First-principles data

Crystal, System, Functional, Remark, Result
isolated neutral Mg–Zn diatomic system, "spin-polarized (unrestricted), lowest state found", scalar-relativistic r2SCAN, "spin-contaminated, so the true ground state's may differ", net unpaired electron count at an internuclear distance of 0.8 Å 2
an isolated pair of neutral Mg and Co atoms, "lowest electronic state found, spin-unrestricted", scalar-relativistic Hartree-Fock, unlike r2SCAN's, net unpaired electron count at an internuclear distance of 1.1 Å 3; net unpaired electron count at an internuclear distance of 1.2 Å 3; net unpaired electron count at an internuclear distance of 1.3 Å 3; net unpaired electron count at an internuclear distance of 1.4 Å 3; net unpaired electron count at an internuclear distance of 1.5 Å 3; net unpaired electron count at an internuclear distance of 1.6 Å 3
an isolated pair of neutral P and Re atoms, "lowest electronic state found, spin-unrestricted", scalar-relativistic ωB97M-V, unlike r2SCAN's, net unpaired electron count at an internuclear distance of 1.4 Å 2; net unpaired electron count at an internuclear distance of 1.5 Å 2; net unpaired electron count at an internuclear distance of 1.6 Å 2; net unpaired electron count at an internuclear distance of 1.8 Å 2
isolated neutral Ne–Ag diatomic system, "spin-polarized (unrestricted), lowest state found", scalar-relativistic CCSD(T), unlike r2SCAN's, net unpaired electron count at an internuclear distance of 0.2 Å 1; net unpaired electron count at an internuclear distance of 0.3 Å 1; net unpaired electron count at an internuclear distance of 0.35 Å 1
isolated neutral K–Ru diatomic system, "spin-polarized (unrestricted), lowest state found", scalar-relativistic r2SCAN, -, net unpaired electron count at an internuclear distance of 1.2 Å 1; net unpaired electron count at an internuclear distance of 1.3 Å 1; net unpaired electron count at an internuclear distance of 1.4 Å 1; net unpaired electron count at an internuclear distance of 1.5 Å 1; net unpaired electron count at an internuclear distance of 1.6 Å 1; net unpaired electron count at an internuclear distance of 1.8 Å 1
isolated neutral N–V diatomic system, "spin-polarized (unrestricted), lowest state found", scalar-relativistic LDA, unlike r2SCAN's, net unpaired electron count at an internuclear distance of 0.45 Å 0.00; net unpaired electron count at an internuclear distance of 0.5 Å 0.00
an isolated pair of neutral Si and V atoms, "lowest electronic state found, spin-unrestricted", scalar-relativistic r2SCAN, -, net unpaired electron count at an internuclear distance of 0.15 Å 1; net unpaired electron count at an internuclear distance of 0.2 Å 1; net unpaired electron count at an internuclear distance of 0.25 Å 1; net unpaired electron count at an internuclear distance of 0.3 Å 3; net unpaired electron count at an internuclear distance of 0.35 Å 3; net unpaired electron count at an internuclear distance of 0.4 Å 1
homonuclear pair of neutral chlorine atoms in isolation, "spin-polarized (unrestricted), lowest state found", scalar-relativistic r2SCAN, -, net unpaired electron count at an internuclear distance of 0.15 Å 2; net unpaired electron count at an internuclear distance of 0.2 Å 2; net unpaired electron count at an internuclear distance of 0.25 Å 2; net unpaired electron count at an internuclear distance of 0.3 Å 2; net unpaired electron count at an internuclear distance of 0.35 Å 0.00; net unpaired electron count at an internuclear distance of 0.4 Å 0.00
isolated neutral Co–Xe diatomic system, "spin-polarized (unrestricted), lowest state found", scalar-relativistic PBE0, unlike r2SCAN's, net unpaired electron count at an internuclear distance of 0.35 Å 3
isolated neutral Be–P diatomic system, "spin-polarized (unrestricted), lowest state found", scalar-relativistic r2SCAN, -, net unpaired electron count at an internuclear distance of 0.07 Å 1; net unpaired electron count at an internuclear distance of 0.1 Å 1; net unpaired electron count at an internuclear distance of 0.125 Å 1; net unpaired electron count at an internuclear distance of 0.15 Å 1; net unpaired electron count at an internuclear distance of 0.2 Å 1; net unpaired electron count at an internuclear distance of 0.25 Å 1
an isolated pair of neutral Tc and Pd atoms, "lowest electronic state found, spin-unrestricted", scalar-relativistic CCSD(T), unlike r2SCAN's, net unpaired electron count at an internuclear distance of 0.7 Å 5; net unpaired electron count at an internuclear distance of 0.8 Å 5; net unpaired electron count at an internuclear distance of 1.6 Å 1
isolated neutral Kr–Ta diatomic system, "spin-polarized (unrestricted), lowest state found", scalar-relativistic PBE0, unlike r2SCAN's, net unpaired electron count at an internuclear distance of 2.2 Å 3; net unpaired electron count at an internuclear distance of 2.4 Å 3
isolated neutral Ru–Pt diatomic system, "spin-polarized (unrestricted), lowest state found", scalar-relativistic r2SCAN, -, net unpaired electron count at an internuclear distance of 1.1 Å 2; net unpaired electron count at an internuclear distance of 1.2 Å 2; net unpaired electron count at an internuclear distance of 1.3 Å 2; net unpaired electron count at an internuclear distance of 1.4 Å 2; net unpaired electron count at an internuclear distance of 1.5 Å 2; net unpaired electron count at an internuclear distance of 1.6 Å 2
isolated neutral Cr–Y diatomic system, "spin-polarized (unrestricted), lowest state found", scalar-relativistic r2SCAN, -, net unpaired electron count at an internuclear distance of 0.25 Å 1; net unpaired electron count at an internuclear distance of 0.3 Å 3; net unpaired electron count at an internuclear distance of 0.35 Å 5; net unpaired electron count at an internuclear distance of 0.4 Å 5; net unpaired electron count at an internuclear distance of 0.45 Å 5; net unpaired electron count at an internuclear distance of 0.5 Å 1
isolated neutral Be–Ne diatomic system, "spin-polarized (unrestricted), lowest state found", scalar-relativistic ωB97M-V, unlike r2SCAN's, net unpaired electron count at an internuclear distance of 0.2 Å 0.00; net unpaired electron count at an internuclear distance of 0.25 Å 0.00; net unpaired electron count at an internuclear distance of 0.3 Å 0.00; net unpaired electron count at an internuclear distance of 0.35 Å 0.00
isolated neutral B–Xe diatomic system, "spin-polarized (unrestricted), lowest state found", scalar-relativistic CCSD(T), unlike r2SCAN's, net unpaired electron count at an internuclear distance of 1.2 Å 1; net unpaired electron count at an internuclear distance of 1.3 Å 1; net unpaired electron count at an internuclear distance of 1.4 Å 1; net unpaired electron count at an internuclear distance of 1.5 Å 1; net unpaired electron count at an internuclear distance of 1.6 Å 1
an isolated pair of neutral Zn and Mo atoms, "lowest electronic state found, spin-unrestricted", scalar-relativistic r2SCAN, -, net unpaired electron count at an internuclear distance of 0.7 Å 2; net unpaired electron count at an internuclear distance of 0.8 Å 2; net unpaired electron count at an internuclear distance of 0.9 Å 2; net unpaired electron count at an internuclear distance of 1 Å 2; net unpaired electron count at an internuclear distance of 1.1 Å 2; net unpaired electron count at an internuclear distance of 1.2 Å 2
an isolated pair of neutral N and Cd atoms, "lowest electronic state found, spin-unrestricted", scalar-relativistic LDA, unlike r2SCAN's, net unpaired electron count at an internuclear distance of 1.8 Å 1
an isolated pair of neutral Mn and Bi atoms, "lowest electronic state found, spin-unrestricted", scalar-relativistic r2SCAN, -, net unpaired electron count at an internuclear distance of 0.8 Å 2; net unpaired electron count at an internuclear distance of 0.9 Å 2; net unpaired electron count at an internuclear distance of 1 Å 2; net unpaired electron count at an internuclear distance of 1.1 Å 2; net unpaired electron count at an internuclear distance of 1.2 Å 4; net unpaired electron count at an internuclear distance of 1.3 Å 4
isolated neutral Ni–Cd diatomic system, "spin-polarized (unrestricted), lowest state found", scalar-relativistic MP2, unlike r2SCAN's, net unpaired electron count at an internuclear distance of 1.8 Å 2; net unpaired electron count at an internuclear distance of 2.2 Å 0.00
isolated neutral Cl–Co diatomic system, "spin-polarized (unrestricted), lowest state found", scalar-relativistic LDA, unlike r2SCAN's, net unpaired electron count at an internuclear distance of 0.3 Å 2
an isolated pair of neutral Xe and Lu atoms, "lowest electronic state found, spin-unrestricted", scalar-relativistic r2SCAN, -, net unpaired electron count at an internuclear distance of 3.5 Å 1; net unpaired electron count at an internuclear distance of 3.75 Å 1
isolated neutral Zn–Ta diatomic system, "spin-polarized (unrestricted), lowest state found", scalar-relativistic r2SCAN, -, net unpaired electron count at an internuclear distance of 0.35 Å 3; net unpaired electron count at an internuclear distance of 0.4 Å 1; net unpaired electron count at an internuclear distance of 0.45 Å 1; net unpaired electron count at an internuclear distance of 0.5 Å 1; net unpaired electron count at an internuclear distance of 0.6 Å 3; net unpaired electron count at an internuclear distance of 0.7 Å 3
isolated neutral Fe–Te diatomic system, "spin-polarized (unrestricted), lowest state found", scalar-relativistic ωB97M-V, unlike r2SCAN's, net unpaired electron count at an internuclear distance of 1 Å 0.00; net unpaired electron count at an internuclear distance of 1.5 Å 4